First-principles data

Calculations on CuC$_2$N$_8$·H$_2$O (space group #15) with r²SCAN yield a V$_{zz}$(O) of -13.5 ×10²¹ V/m², an EFG asymmetry parameter η at the O site of 0.84, a magnitude of C$_Q$(O) of 8.38 MHz, a highest NQR transition frequency for O of 2.28 MHz, a V$_{zz}$(H) of 3.91 ×10²¹ V/m² and an EFG asymmetry parameter η at the H site of 0.10. With r²SCAN+U, we obtain for Ni2(SeO3)F2 (space group Pnma) a V$_{zz}$(Ni) of -1.95 ×10²¹ V/m², an EFG asymmetry parameter η at the Ni site of 0.26, a magnitude of C$_Q$(Ni) of 7.63 MHz, a highest NQR transition frequency for Ni of 3.86 MHz, a V$_{zz}$(Se) of -37.0 ×10²¹ V/m² and an EFG asymmetry parameter η at the Se site of 0.05. Calculations on AsLa$_2$O$_2$PRh$_2$ (space group #99) with r²SCAN yield a V$_{zz}$(Rh) of 1.19 ×10²¹ V/m², an EFG asymmetry parameter η at the Rh site of 0.61, a V$_{zz}$(As) of -3.46 ×10²¹ V/m², an EFG asymmetry parameter η at the As site of 0.00, a magnitude of C$_Q$(As) of 26.0 MHz and a highest NQR transition frequency for As of 13.0 MHz. Calculations on Ca3AcTi4O12 (space group Pm) with r²SCAN+U yield a V$_{zz}$(Ac) of 13.3 ×10²¹ V/m² and an EFG asymmetry parameter η at the Ac site of 0.41. With r²SCAN, we obtain for B$_2$NbO$_6$Rb (space group #31) a V$_{zz}$(Rb) of 2.11 ×10²¹ V/m², an EFG asymmetry parameter η at the Rb site of 0.07, a magnitude of C$_Q$(Rb) of 6.82 MHz, a highest NQR transition frequency for Rb of 3.41 MHz, a V$_{zz}$(Nb) of -2.21 ×10²¹ V/m² and an EFG asymmetry parameter η at the Nb site of 0.68. With r²SCAN+U, we obtain for Ba2CrF6 (space group P21/c) a V$_{zz}$(Ba) of 7.40 ×10²¹ V/m², an EFG asymmetry parameter η at the Ba site of 0.43, a magnitude of C$_Q$(Ba) of 42.2 MHz, a highest NQR transition frequency for Ba of 21.8 MHz, a V$_{zz}$(Cr) of -3.43 ×10²¹ V/m² and an EFG asymmetry parameter η at the Cr site of 0.25. With r²SCAN, we obtain for Ca3RuIn3Sn2 (space group P-62m) a V$_{zz}$(Sn) of -9.85 ×10²¹ V/m² and an EFG asymmetry parameter η at the Sn site of 0.01. Calculations on Ga$_3$In$_2$Zn (space group #8) with r²SCAN yield a V$_{zz}$(Zn) of -2.76 ×10²¹ V/m², an EFG asymmetry parameter η at the Zn site of 0.30, a magnitude of C$_Q$(Zn) of 8.14 MHz and a highest NQR transition frequency for Zn of 2.40 MHz.